According to PET-MAD-S 1.6 (machine-learned potential), Sn3Ge5Se8 (Cm) (Cm order with 25% unlike pairs) (remark: doubtful: it includes the strain energy of another functional's geometry) has an energy relative to the Cm ordering with 75% unlike pairs of 6.004 meV per atom.